{"formula": "IrCp(CO)2 adsorbed on Ir(211) precovered with 5.5 H per nm²", "case": "1.82 nm² cell", "xc": "rev-vdW-DF2", "remark": "this method missed its lab check on clean surfaces; an adsorbate's ring lies on the surface, and has nearly left its metal", "chemisorption or physisorption energy (negative if bound) [eV]": -3.63}
{"formula": "CoCp(CO)2 adsorbed on fluorinated bixbyite Y2O3(111), with 3.1 bridging F per nm²", "case": "coverage 0.52 per nm², intact", "xc": "rev-vdW-DF2//r2SCAN+rVV10", "remark": "not checked against measurements", "E_slab+ads − E_slab − E_ads,free [eV]": -0.94}
{"formula": "SiHMe3 adsorbed on a free monolayer of WS2", "case": "molecularly adsorbed at 0.72 per nm²", "xc": "r2SCAN+rVV10", "remark": "not checked against measurements", "E_slab+ads − E_slab − E_ads,free [eV]": -0.32}
{"formula": "MoO2Br2 on CO/Mo(110) at a precoverage of 10.7 CO/nm²", "case": "1.12 nm² of surface per periodic cell", "xc": "RPBE//rev-vdW-DF2", "remark": "the same calculation in rev-vdW-DF2 missed its lab check on clean surfaces; it may split as it lands", "chemisorption or physisorption energy (negative if bound) [eV]": 2.05, "weakening of adsorption relative to the clean surface (positive if weaker) [eV]": 5.35}
{"formula": "N2H4 on CH2CHCHCH2/Ru(0001) at a precoverage of 2.0 CH2CHCHCH2/nm²", "case": "1.02 nm² of surface per periodic cell", "xc": "optB88-vdW//rev-vdW-DF2", "remark": "the same calculation in rev-vdW-DF2 missed its lab check on clean surfaces", "chemisorption or physisorption energy (negative if bound) [eV]": -1.20, "weakening of adsorption relative to the clean surface (positive if weaker) [eV]": 0.48}
{"formula": "SiMe3Cl adsorbed on chlorinated α-Al2O3(0001), with 5.1 terminal Cl and 5.1 bridging OH per nm²", "case": "molecularly adsorbed at 0.73 per nm²", "xc": "ωB97M-V//r2SCAN+rVV10", "remark": "not checked against measurements", "E_slab+ads − E_slab − E_ads,free [eV]": -0.45}
{"formula": "Al(dmap)(CH3)2 adsorbed on Al/Cu-terminated θ-CuAl2(101)", "case": "dmap: 1-dimethylamino-2-propoxide", "xc": "rev-vdW-DF2", "remark": "this method missed its lab check", "chemisorption or physisorption energy (negative if bound) [eV]": -1.46, "formation energy with Al(s), CH4(g), H2O(g), NH3(g) and H2(g) as reference species [eV]": 2.75}
{"formula": "aniline adsorbed on hydroxylated tetragonal SrTiO3(001), SrO-ended, with 3.3 OH that bridge two Sr and 3.3 lattice OH per nm²", "case": "molecularly adsorbed at 0.83 per nm²", "xc": "HSE06-D3//r2SCAN+rVV10", "remark": "not checked against measurements; the real surface's reconstruction is left out; the surface is metastable, as it has a lower form; a bond of the surface opens", "E_slab+ads − E_slab − E_ads,free [eV]": -1.18}
{"formula": "Ni(dmap)2 adsorbed on Ni/Si-terminated NiSi(111) precovered with 7.8 Ni per nm²", "case": "1.54 nm² cell, dmap: 1-dimethylamino-2-propoxide", "xc": "r2SCAN+rVV10//rev-vdW-DF2", "remark": "the same calculation in rev-vdW-DF2 missed its lab check on clean surfaces", "chemisorption or physisorption energy (negative if bound) [eV]": -3.63}
{"formula": "atomic Cl adsorbed on Si-terminated IrSi(011) (axes b < a < c) precovered with 19.1 Ir per nm²", "case": "1.57 nm² cell", "xc": "optB88-vdW//rev-vdW-DF2", "remark": "the same calculation in rev-vdW-DF2 missed its lab check on clean surfaces", "chemisorption or physisorption energy (negative if bound) [eV]": -3.35, "weakening of adsorption relative to the clean surface (positive if weaker) [eV]": 0.25}
{"formula": "CO on the bare Ge(111) (2×2) adatom–rest-atom surface", "case": "molecularly adsorbed at 0.60 per nm²", "xc": "ωB97M-V//r2SCAN+rVV10", "remark": "the same calculation in r2SCAN+rVV10 missed its lab check; at best metastable, as a reacted form is lower in r2SCAN+rVV10", "E_slab+ads − E_slab − E_ads,free [eV]": -0.20}
{"formula": "HBr on NH2/H-terminated GaN(10-10), one NH2 per top Ga and one H per top N", "case": "molecularly adsorbed at 1.01 per nm²", "xc": "ωB97M-V//r2SCAN+rVV10", "remark": "not checked against measurements; at best metastable, as a reacted form is lower in r2SCAN+rVV10", "E_slab+ads − E_slab − E_ads,free [eV]": -0.26}
{"formula": "adsorbed CH3NH2 on the Al-terminated ZrAl3(110) slab in the D0₂₃ structure", "xc": "rev-vdW-DF2", "remark": "this method missed its lab check", "chemisorption or physisorption energy (negative if bound) [eV]": -1.14, "formation energy E_f with respect to gaseous CH4, NH3 and H2 [eV]": -0.10}
{"formula": "CoCl2* on Co/Si-terminated CoSi(100) precovered with 5.1 I*/nm²", "case": "1.17 nm² of surface per periodic cell", "xc": "rev-vdW-DF2", "remark": "this method missed its lab check on clean surfaces; the layer rearranges into a higher form than its reference, and a lower one may exist; the search may have missed a lower arrangement of the layer", "chemisorption or physisorption energy (negative if bound) [eV]": -2.03, "weakening of adsorption relative to the clean surface (positive if weaker) [eV]": 1.95}
{"formula": "AlH3(N(CH3)3) adsorbate on the Al,Sc-terminated Al3Sc(111) slab bearing 3.4 preadsorbed N(CH3)2 per nm²", "case": "1.16 nm² of surface per periodic cell", "xc": "RPBE//rev-vdW-DF2", "remark": "the same calculation in rev-vdW-DF2 missed its lab check on clean surfaces; the layer rearranges into a higher form than its reference, and a lower one may exist; an adsorbed state may be short-lived", "chemisorption or physisorption energy (negative if bound) [eV]": 1.05}
{"formula": "EtOH adsorbed on bare diamond(100), with symmetric dimers (2×1)", "case": "molecularly adsorbed at 0.99 per nm²", "xc": "HSE06-D3//r2SCAN+rVV10", "remark": "the same calculation in r2SCAN+rVV10 missed its lab check; at best metastable, as a reacted form is lower in r2SCAN+rVV10", "E_slab+ads − E_slab − E_ads,free [eV]": -0.34}
{"formula": "iPrOH adsorbed on fluorinated monoclinic HfO2(001), with 7.6 bridging F per nm²", "case": "molecularly adsorbed at 0.95 per nm²", "xc": "ωB97M-V//r2SCAN+rVV10", "remark": "not checked against measurements; one of several forms of this termination; the surface is metastable, as it has a lower form", "E_slab+ads − E_slab − E_ads,free [eV]": -1.70}
{"formula": "MoBr4 adsorbed on Si-terminated Mo3Si(110) precovered with 3.7 N(CH3)2 per nm²", "case": "1.35 nm² cell", "xc": "r2SCAN+rVV10//rev-vdW-DF2", "remark": "the same calculation in rev-vdW-DF2 missed its lab check on clean surfaces; the layer rearranges into a higher form than its reference, and a lower one may exist; the search may have missed a lower arrangement of the layer", "chemisorption or physisorption energy (negative if bound) [eV]": -2.19}
{"formula": "WBr5 adsorbed on Si-terminated tetragonal WSi2(112) precovered with 4.8 CH3 per nm²", "case": "1.24 nm² cell", "xc": "r2SCAN+rVV10//rev-vdW-DF2", "remark": "the same calculation in rev-vdW-DF2 missed its lab check on clean surfaces; the surface itself rearranges; the layer rearranges into a higher form than its reference, and a lower one may exist", "chemisorption or physisorption energy (negative if bound) [eV]": -1.06, "weakening of adsorption relative to the clean surface (positive if weaker) [eV]": 2.70}
{"formula": "hexafluoroacetylacetone (enol) adsorbed on Si(111), with one Cl on each top Si atom", "case": "molecularly adsorbed at 0.87 per nm²", "xc": "ωB97M-V//r2SCAN+rVV10", "remark": "not checked against measurements", "E_slab+ads − E_slab − E_ads,free [eV]": -0.45}
{"formula": "MeOH adsorbed on bare monoclinic ZrO2(001)", "case": "coverage 0.93 per nm², intact", "xc": "RPBE-D3//r2SCAN+rVV10", "remark": "the surface is metastable, as it has a lower form; at best metastable, as a reacted form is lower in r2SCAN+rVV10", "E_slab+ads − E_slab − E_ads,free [eV]": -1.21}
{"formula": "Al(acac)(CH3)2 adsorbed on Al/Ru-terminated RuAl(110)", "case": "acac: acetylacetonate", "xc": "rev-vdW-DF2", "remark": "this method missed its lab check", "chemisorption or physisorption energy (negative if bound) [eV]": -2.41, "formation energy relative to Al(s), CH4(g), H2O(g) and H2(g) [eV]": 2.26}
{"formula": "IrCl(CO)3 adsorbed on Al/Ir-terminated IrAl(110) precovered with 2.0 CH3CH(CH2)CH3 per nm²", "case": "1.02 nm² cell", "xc": "RPBE//rev-vdW-DF2", "remark": "the same calculation in rev-vdW-DF2 missed its lab check on clean surfaces; a bond is so stretched that an adsorbate may be little more than its pieces; an adsorbed state may be short-lived; it may split as it lands", "chemisorption or physisorption energy (negative if bound) [eV]": -1.49}
{"formula": "aniline adsorbed on AlN(0001), with three F for every four top Al atoms", "case": "molecularly adsorbed at 1.00 per nm²", "xc": "rev-vdW-DF2//r2SCAN+rVV10", "remark": "not checked against measurements; the slab has an unscreened polarization field; a bond of the surface opens", "E_slab+ads − E_slab − E_ads,free [eV]": -3.10}